First-principles data

one Ag atom on free-standing monolayer 1H-MoS2 with a vacancy of one Mo and three of its S neighbours (cut from the upper face) by r2SCAN+rVV10 (remark: this method missed its lab check) -> binding energy (at its deepest site, against the free atom, positive if bound) 2.58 eV, energy relative to the free atom (at the transition state for passing through) -2.23 eV, energy relative to bulk Ag (at its deepest site) 0.58 eV, energy relative to bulk Ag (at the transition state for passing through) 0.94 eV, energy relative to an adatom on the pristine sheet (at its deepest site) -1.71 eV, energy relative to an adatom on the pristine sheet (at the transition state for passing through) -1.36 eV
Mo (single atom) / free-standing pristine 1L 1H-NbS2 by RPBE on rev-vdW-DF2 geometries (remark: the same calculation in r2SCAN+rVV10 missed its lab check) -> binding energy (at its deepest site, against the free atom, positive if bound) 4.52 eV, energy relative to the free atom (at the transition state for passing through) -2.44 eV
Cu (Fm-3m), Mg-C pair (Mg on Cu's site and interstitial C), 108-site supercell, 4.04 Å apart, sharing 1 host neighbour, C beside 6 Cu by r²SCAN (remark: not checked against measurements) -> binding energy (positive if they attract) 0.010 eV
one Pt atom on unsupported monolayer h-BN with a hole formed by removing one N and its three neighbours, its 6 rim atoms each bonded to one H by rev-vdW-DF2 on r2SCAN+rVV10 geometries (remark: the same calculation in r2SCAN+rVV10 missed its lab check) -> binding energy (at its deepest site, against the free atom, positive if bound) 2.01 eV, energy relative to the free atom (at the transition state for passing through) -0.94 eV, energy relative to an adatom on the pristine sheet (at its deepest site) -0.23 eV, energy relative to an adatom on the pristine sheet (at the transition state for passing through) 0.84 eV